Computed values

ωB97X-D3(BJ) run on gaseous HfH(NMe2)2, name: bis(dimethylamido)hydridohafnium finished: Hf Hirshfeld charge = 0.49 e, Hirshfeld (stockholder) charge of the terminal H directly attached to the central Hf = -0.22 e, Hirshfeld charge per dimethylamido ligand = -0.14 e, integrated spin density on the Hf atom (Hirshfeld partitioning) = 0.94, Hirshfeld spin population ρ_spin of the single-atom H substituent on the central Hf = 0.02, spin population on each dimethylamido group from Hirshfeld partitioning = 0.02
ωB97M-V//ωB97X-D3(BJ) run on gaseous GeMe(CF3), name: methyl(trifluoromethyl)germanium (remark: not checked against measurements) finished: vertical ionization energy = 9.37 eV, ionization energy (adiabatic) = 8.87 eV, EA_v = 1.19 eV, adiabatic electron affinity EA_ad = 1.35 eV, first VDE of the corresponding monoanion = 1.43 eV
DD-r2SCAN run on monoclinic IGZO (InGaZnO4) (space group P2/m, #10), pair made of gallium on the zinc site and zinc on the gallium site, cation-ordered structure, lowest-energy configuration for each charge state (remark: not checked against measurements) finished: lowest eigenvalue of the elastic dipole tensor in charge state 0 (positive for lattice expansion) = -1.5 eV, second-largest principal component of the elastic dipole tensor for charge state 0 (positive if the defect expands the lattice) = 1.0 eV, elastic dipole tensor, max. principal value (q = 0, > 0 for expansion) = 1.7 eV
r2SCAN+rVV10 run on cubic In4AsP3 (space group P-43m, #215), interstitial titanium atom, ordered phase of the alloy finished: d_NN(Ti–P) at q = +4 = 2.42 angstrom, d_NN(Ti–P) at q = +3 = 2.46 angstrom, d_NN(Ti–P) at q = +2 = 2.49 angstrom, d_NN(Ti–In) at q = +1 = 2.83 angstrom
ωB97M-V/SMD//B3LYP-D4 with no outer waters run on aqueous conversion of [Ga(HP2O7)(OH)(H2O)3]⁻ (octahedral, singlet, ligand bound by 2 phosphoryl O, protonated at phosphoryl O) to [Ga(HP2O7)(OH)(H2O)2]⁻ (trigonal bipyramidal, singlet, ligand bound by 2 phosphoryl O, protonated at phosphoryl O), balanced by liquid water; ligand, in any protonation state: pyrophosphate (remark: not checked against measurements) finished: standard Gibbs free energy change at 25 °C = 6.3 kJ mol⁻¹
DFT-r2SCAN run on amorphous In-Zn oxide (In:Zn = 2:1), In atom (neighbours O at 2.05, 2.12, 2.15 and 2.35 Å; nearest metal In at 3.25 Å; 1.46 Å from the defect) with the most spin in its sphere at an O vacancy (charge +1; the missing O was bonded to 3 In; nearest metals In at 1.5 Å, In at 1.9 Å, In at 3.4 Å, Zn at 3.5 Å and In at 3.5 Å) (remark: a learned potential made the glass; it may ionize in a larger cell; this form is never the stable one in HSE06) finished: s-orbital spin population in the atom's PAW sphere = 0.072 electrons, p-orbital spin population in the atom's PAW sphere = 0.067 electrons, net spin of d character in the atom's projector augmented-wave sphere = 0.008 electrons
HSE06 on r2SCAN geometries run on amorphous ternary oxide containing indium and zinc in a mole ratio of 1 to 1, Zn atom (bonded to 4 O; 3.70 Å from the defect) at an O vacancy holding two H (charge +2; as one H on metal and a hydroxyl; the missing O was bonded to 2 In and 1 Zn; nearest metals Zn at 1.9 Å, In at 2.0 Å, In at 2.3 Å, In at 3.2 Å and In at 3.4 Å) (remark: such values missed their lab check; a learned potential made the glass) finished: ⁶⁷Zn quadrupole coupling constant (C_Q) = 31.3 MHz
r2SCAN on HSE06 geometries run on β-silicon nitride, nitrogen self-interstitial, charge 0, spin 1/2, about Cs symmetry, nucleus: Si with 4 N at 1.68 to 1.71 Å, 1.68 Å from the atom with the most spin finished: site spin magnetisation (Voronoi-cell integration) = 0.023 electrons
ωB97M-V//ωB97X-D3(BJ) run on bond cleavage in isolated AlH(OSiH3)⁻ giving AlH + SiH3O⁻ (remark: not checked against measurements) finished: dissociation energy at 0 K = 2.37 eV
DFT-r2SCAN run on amorphous InGaZnO_x (In/Ga/Zn molar ratio 4/2/3), In atom (bonded to 5 O; 3.28 Å from the defect) at an O vacancy (charge +2; the missing O was bonded to 4 In; nearest metals In at 2.3 Å, In at 2.3 Å, In at 2.6 Å, In at 2.6 Å and In at 3.3 Å) (remark: such values missed their lab check, which had only other elements; a learned potential made the glass) finished: C_Q (e²qQ/h) of ¹¹⁵In = -109 MHz, electric field gradient asymmetry parameter = 0.62
ωB97M-V//ωB97X-D3(BJ) run on gaseous TeH(iPr), name: hydrido(isopropyl)tellurium finished: Te 5p character of the vertically ionized orbital = 97 %, root-mean-square radius of the orbital emptied on vertical ionisation = 1.6 angstrom
transition-state theory on r2SCAN+rVV10 run on isolated Mo adatom on Ta(110) whose top layer contains Au at a fraction of 1/4 (remark: not checked against measurements; the added element's arrangement is assumed) finished: jump rate per path along the easiest diffusion direction at 25 °C = 8.4e-10 s⁻¹, jump rate per path along the easiest diffusion direction at 100 °C = 2.1e-05 s⁻¹, jump rate per path along the easiest diffusion direction at 250 °C = 2.1 s⁻¹, jump rate per path along the easiest diffusion direction at 400 °C = 1300 s⁻¹
r2SCAN with half a core hole run on amorphous InGaZnO_x (In/Ga/Zn molar ratio 5/1/6), O atom (of a hydroxyl; neighbours In at 2.16 Å (which has 6 O), Zn at 2.16 Å (5 O), Zn at 2.18 Å (5 O); H at 0.966 Å; 0.97 Å from the defect) at interstitial H (charge +1; as a hydroxyl; nearest metals Zn at 2.6 Å, Zn at 2.6 Å, In at 2.6 Å, Zn at 2.8 Å and Zn at 2.8 Å), 1 eV line broadening, absolute energy scale set by the measured peak of ZnO (remark: not checked against measurements; a learned potential made the glass; includes a lasting rearrangement of the glass) finished: O K-edge XANES peak height (absolute cross section, peak 1 of 4) = 0.87 Mb, peak absorption cross section at the oxygen K edge (2nd peak out of 4) = 1.01 Mb, O K-edge XANES peak cross-section (peak 3 of 4) = 0.97 Mb, σ_abs at the 4th of 4 O K-edge maxima = 0.51 Mb
PBEsol on r2SCAN+rVV10 geometries run on perovskite-phase SrTiO3 with 1 yttrium substituted for titanium and 1 hydrogen interstitial for every 8 formula units, minimum-energy configuration among those sampled, fully optimized, P1 symmetry, a ≤ b ≤ c in pseudocubic notation (remark: not checked against measurements) finished: site-averaged aa component of the Y Born effective charge tensor = 4.76 e, mean Born charge of yttrium in the b direction = 4.56 e, ⟨Z*_cc⟩ of Y = 4.89 e, site-averaged aa component of the O Born effective charge tensor = -2.95 e, mean Born charge of oxygen in the b direction = -2.80 e, ⟨Z*_cc⟩ of O = -2.72 e
transition-state theory on r2SCAN+rVV10 run on non-crystalline Ta2O5 with 4.7 surface OH groups per square nanometer, H2O adsorbed on a full inhibitor layer of trimethoxy(propyl)silane (bound by Si(nPr)(OMe)3 + H* → SiC5H13O2* + CH4O; 1.6 per nm²), 1.27 nm² supercell (remark: this method missed its lab check on layers' densities and losses; one patch of a glass that a learned potential made; the slab has a lower form) finished: Arrhenius activation energy of molecular desorption at 250 °C = 0.45 eV, log10 of the prefactor of molecular desorption in s⁻¹ at 250 °C = 15.5, log10(k_des/s⁻¹) for molecular desorption at 150 °C = 10.1, log10(k_des/s⁻¹) for molecular desorption at 250 °C = 11.2, log10(k_des/s⁻¹) for molecular desorption at 350 °C = 11.9, log10(k_des/s⁻¹) for molecular desorption at 450 °C = 12.3
DFT-PBEsol run on orthorhombic titanium diarsenide (TiAs2) (space group Pnnm, #58), r2SCAN-relaxed structure, c < a < b finished: specific Sharvin conductance, (111) plane = 0.132 ×10¹⁵ S/m²
PBE0-D3(BJ)//ωB97X-D3(BJ) run on formation of the CoH⁺/Cl⁻ ion pair in electron collisions with free CoHCl molecules (remark: not checked against measurements) finished: thermodynamic energy threshold E_thr at 0 K = 8.47 eV
HSE06 + Boltzmann transport with a constant mean free path run on monoclinic Lu5Ir2 (space group C2/c, #15), r2SCAN-optimized geometry with lattice parameters b < c < a (remark: not checked against measurements) finished: transverse ordinary magnetoresistance Δρ/ρ_0 (three-axis mean, B × mean free path = 100 T·nm) = 3.5 %, transverse ordinary magnetoresistance Δρ/ρ_0 (three-axis mean, B × mean free path = 1000 T·nm) = 72 %, orbital Δρ/ρ (B ∥ I, three-axis average, Bℓ = 100 T nm) = 2.0 %, orbital Δρ/ρ (B ∥ I, three-axis average, Bℓ = 1000 T nm) = 36 %
DD-PBE0 on r2SCAN geometries run on single interstitial Ru atom in a-ZrO2, in charge state 0, mean value across supercells (remark: not checked against measurements; a learned potential made the glass; an electronic state is unsure) finished: E_m (10 Å, from lowest-energy site) = 2.53 eV
r2SCAN+rVV10//PBE0-D3(BJ) run on gas-phase reaction Al(CH3)F2 → AlF2 + CH3 (remark: not checked against measurements) finished: heat of reaction, ΔH, at 298 K = 329.4 kJ mol⁻¹
transition-state theory on optB88-vdW//r2SCAN+rVV10 run on non-crystalline SiO2 with 4.1 surface OH groups per square nanometer, reaction MoF6 → MoF5* + F* at a full inhibitor layer of ethanol (bound by EtOH + OH* → C2H5O* + H2O; 3.4 per nm²), less one molecule per cell,, 10 Pa gas pressure, 1.45 nm² cell (remark: not checked against measurements; one patch of a glass that a learned potential made; the slab has a lower form; with estimated vibrations) finished: log10(k/s⁻¹) from the adsorbed state at 400 °C = 3.7
scalar-relativistic Hartree-Fock run on chromium–selenium neutral-atom pair in isolation, lowest-energy state found, zero impact parameter, as a function of c.m. collision energy (remark: not checked against measurements) finished: distance of closest approach at 1 eV = 1.929 angstrom, distance of closest approach at 3 eV = 1.804 angstrom, distance of closest approach at 10 eV = 1.577 angstrom, distance of closest approach at 30 eV = 1.312 angstrom, distance of closest approach at 100 eV = 1.032 angstrom, distance of closest approach at 300 eV = 0.792 angstrom
DFT (LDA) run on perovskite-phase CaTiO3 with 2 scandium substituted for titanium and 1 oxygen vacancy for every 8 formula units, minimum-energy configuration among those sampled, fully optimized, P1 symmetry, a ≤ b ≤ c in pseudocubic notation (remark: not checked against measurements) finished: a = 3.779 angstrom, cell parameter along the b axis = 3.790 angstrom, lattice parameter c = 3.862 angstrom, volume per formula unit = 55.32 Å³, mean bridging-anion bond angle between neighbouring octahedra = 150.6 °, largest deviation of α, β or γ from 90° = 0.4 °
HISS run on zinc-blende SiGe, mercury on the silicon site, ordered-alloy cell, N↑ − N↓ equivalent to 2 μB with defect charge 0 and 1 μB with defect charge -1 (remark: the spin is unsure) finished: ΔQ (0/-1) = 2.39 amu^½ Å, maximum atomic displacement between charge states 0 and -1 = 0.11 angstrom
ωB97X-D3(BJ) run on gaseous GaCl3(OH2)⁺, doublet, cation of: aquatrichlorogallium finished: maximum Cl–Ga–O valence angle = 105 °
r2SCAN+rVV10 run on bare W(110), surface W atom (bonded to H and 10 W, and to C of the adsorbate; level with the adsorbate-free surface's top heavy atom) beside reacted SiMe3(NHSiMe3) (split into C5H16NSi2 (on W) and CH3 (on W)), coverage 0.88 per nm² (remark: other products may be lower) finished: bond length d(W-H) = 2.13 angstrom, shortest W-W bond distance = 2.67 angstrom, length of the longest tungsten–tungsten bond = 3.16 angstrom, W–C bond length to the adsorbate = 2.33 angstrom
ωB97M-V run on gas-phase reaction In(OEt) → InH + MeCHO (remark: not checked against measurements; the saddle lies below the separated products) finished: one-step enthalpy of the transition state relative to the reactants at 298 K = 127.5 kJ mol⁻¹, Gibbs activation energy of the one-step reaction at 298 K and 1 bar = 127 kJ mol⁻¹, Gibbs activation energy of the one-step reaction at 500 K and 1 bar = 126 kJ mol⁻¹, Gibbs activation energy of the one-step reaction at 700 K and 1 bar = 123 kJ mol⁻¹, one-step activation entropy at 298 K and 1 bar = 0 J/(mol K)
r2SCAN+rVV10 run on F on S's site beside a vacancy of S in the same plane in free-standing monolayer 2H-MoS2 (remark: not checked against measurements) finished: E_form (neutral) relative to the isolated F2 molecule and α-S = 2.00 eV
r2SCAN + Landauer transport run on Σ75 (3 -4 0)/(2 -11 10) asymmetric GB (52.2°) of CsCl-type RuAl with Ru occupying Al sites, lowest-energy candidate structure, antisites per unit area: 1.5 nm⁻² (remark: this method missed its lab check on pure metals' clean boundaries; includes any change in the boundary's own structure; without spin, though a magnetic state lies lower) finished: ΔRA relative to the clean boundary = 0.027 fΩ m²
LC-ωPBE-D3(BJ)/SMD//B3LYP-D4 run on Si–Ge bond oxidation by peracetic acid in water (SiH(GeH3)2–GeH3 cluster model of SiGe), stepwise oxidative pathway, 1 M etchant, 3 added explicit waters (remark: this method missed its lab check; the change with temperature is unreliable; ωB97M-V's barriers for Ge and SiGe are far above those from measured etch rates) finished: log10 of the pseudo-first-order Eyring rate constant per bond in s⁻¹ at 80 °C and 1 mol/L etchant = -9.7
scalar-relativistic r2SCAN run on cobalt–tin neutral-atom pair in isolation, lowest electronic state found, positive when Sn carries the partial positive charge finished: dipole moment with the atoms 1.3 Å apart = -0.57 D, dipole moment with the atoms 1.4 Å apart = 0.66 D, dipole moment with the atoms 1.5 Å apart = 0.19 D, dipole moment with the atoms 1.6 Å apart = -0.21 D, dipole moment with the atoms 1.8 Å apart = -0.56 D, dipole moment with the atoms 2 Å apart = -0.71 D
r2SCAN ΔSCF on r2SCAN+rVV10 geometries run on Ru(0001) with one hcp-bound O atom per four top-layer Ru atoms (2×2 periodicity), C atom (in C7H9; bonded to H and 2 C, and to Ru of the surface; C-C 1.46 Å, C-surface Ru 2.15 Å) of the adsorbed product of the step Ru(EtCp)2 → Ru(EtCp)* + EtCp*, θ = 0.99 nm⁻² (remark: its lab check passed, but had no case like this; the product may have lower forms) finished: C 1s core-level binding energy relative to E_F (calibrated against one experimental peak) = 283.65 eV